Calculated properties

Calculations on inverse Heusler Fe2CoGa with DFT (r2SCAN) yield a mean Bader basin volume (Fe) of 11.4 Å³, a mean Bader basin volume (Co) of 12.0 Å³ and a mean Bader basin volume (Ga) of 12.2 Å³.